Simulation summary

BaSr$_{3}$SeTe$_{3}$ in Amm2 | DFT (r2SCAN) | polycrystalline shear wave velocity 2.166 km s⁻¹ | Debye temperature Θ$_{D}$ from the average sound velocity 213.6 K
TaWAu in P4/nmm, (100) surface, 6.6 Å film | r2SCAN+SOC | calculated electronic band gap 0.00 eV
WCo5 in P-62m, (10-10) surface, 3.8 Å film | DFT (r2SCAN) | calculated electronic band gap 0.00 eV
PdSnS in Pca21 | SCAN+rVV10 | formation energy from the elements -0.62 eV/atom
Ta$_{2}$VSi$_{2}$ in P4/mbm | PET-OMat-S (machine-learned potential) | formation energy from the elements -0.54 eV/atom
V2Zn3HgGa2 in Fmmm | DFT (r2SCAN) | formation energy from the elements -0.02 eV/atom
SnGe$_{7}$Si$_{4}$ in Pm, neutral hydrogen interstitial ($\mathrm{H_{i}}$), calculated in a cell of 24 atoms | DFT (PBEsol) | calculated HOMO-LUMO gap 0.000 eV
TiIr$_{2}$Ga in P4/mmm, tin-on-gallium substitution (SnGa), substitution level 1/8 | vdW-DF-cx | electronic DOS in a window of about ±0.4 eV centered on the Fermi energy 0.612 states/eV per atom
La$_{2}$Se$_{3}$ in P2$_{1}$/m, neutral missing selenium atom (VSe) (6-fold site), calculated in a cell of 30 atoms | DFT (r2SCAN) | mean outward displacement of first-shell atoms from the defect site -0.514 Å | largest displacement of a host atom 3.025 Å
monoclinic fergusonite LuNbO$_{4}$, (010) surface plane, d$_{slab}$ = 10.8 Å | HISS+SOC | VBM depth below vacuum 8.93 eV
Hf3Co2NiSi3 in P3m1, (11-20) surface, 7.9 Å film | BEEF-vdW (remark: doubtful: it includes the strain energy of another functional's geometry) | surface energy γ 1.84 J m⁻²
Ru$_{3}$Rh$_{2}$CoAl$_{6}$ in Immm | LDA (VWN) | electronic DOS in a window of about ±0.4 eV centered on the Fermi energy 0.507 states/eV per atom
BaYCu2Ge2 in P-3m1, Rb substituting for Ba, 1 in 4 | DFT (r2SCAN) | electronic DOS in a window of about ±0.4 eV centered on the Fermi energy 0.398 states/eV per atom
Mg2Cd2ZnS5 in Imm2, (100) surface, 6.0 Å film | DFT (PBEsol) | surface energy γ 0.56 J m⁻²
CoNiCu in P4/nmm, (100) surface, 3.7 Å film | hybrid DFT (HSE06) | total magnetic moment per atom 0.90 μB/atom
Zr3Sc3Sn2 in Fmmm | rMS-RPBEl | atomic volume 22.5 Å^3/atom
BaSrGa$_{4}$Te$_{8}$ in C222 | PBE0 | calculated electronic band gap 1.82 eV
IrO$_{3}$ in R$\bar{3}$c, (11$\bar{2}$0) surface plane, d$_{slab}$ = 9.6 Å | hybrid DFT (HSE06) | calculated electronic band gap 0.00 eV
N$_{2}$S$_{3}$Cl$_{2}$ in P2$_{1}$, two-dimensional crystal, 2 ML | r2SCAN+D4 (remark: doubtful) | EA 4.59 eV
Hf$_{5}$Fe$_{4}$Zn in P4/mmm | DFT (PBEsol) | lowest zone-center optical phonon frequency (negative if imaginary) 42.43 1/cm
Ti$_{3}$MoCo$_{2}$ in P4/mmm | HISS | calculated electronic band gap 0.00 eV
IrCo4Al5 in P4/mmm | DFT (PBEsol) (remark: without LO-TO splitting) | top zone-centre optical mode 430 1/cm
PS$_{2}$ in P$\bar{3}$m1 | vdW-DF3-opt1 | electronic DOS in a window of about ±0.4 eV centered on the Fermi energy 0.357 states/eV per atom
MnAu5Al in P4/mmm, neutral Mn-on-Al antisite, 28-atom cell | DFT (r2SCAN) | electronic DOS in a window of about ±0.4 eV centered on the Fermi energy 0.314 states/eV per atom | spin polarization near the Fermi level 0.63 % | total magnetic moment per cell 4.112 Bohr magnetons | largest atomic spin magnetic moment 4.510 Bohr magnetons